First-principles data

Crystal & Symmetry & System & Method & Result \\
\hline
orthorhombic V₅Ga₂Si & Fmmm & - & DFT (r2SCAN) & density of electronic states g(E) within roughly 0.4 eV on either side of the Fermi level 0.554 states/eV per atom \\
monoclinic Sc₄FeTe & C2/c & - & DFT-PBEsol & density of electronic states g(E) within roughly 0.4 eV on either side of the Fermi level 0.944 states/eV per atom; Hill-averaged shear modulus GH 22.67 GPa; Hill Young's modulus EH 60.15 GPa; Hill-averaged Poisson ratio 0.327; aggregate compressional wave velocity VP 4.311 km/s; polycrystalline transverse sound velocity 2.187 km/s \\
tetragonal Sr₂PdNi₃Sn₄ & P4̄m2 & neutral Sn vacancy (VSn) (site 2 of 3), 30 atoms/cell & r2SCAN+rVV10 & density of electronic states g(E) within roughly 0.4 eV on either side of the Fermi level 0.655 states/eV per atom \\
monoclinic Y₄GaAu₃ & Cm & - & DFT (r2SCAN) & density of electronic states g(E) within roughly 0.4 eV on either side of the Fermi level 0.661 states/eV per atom; Hill-averaged shear modulus GH 29.77 GPa; Hill Young's modulus EH 79.70 GPa; highest Gamma-point phonon wavenumber of the calculated cell 178.2 cm^-1; Hill-averaged Poisson ratio 0.339; aggregate compressional wave velocity VP 3.711 km/s \\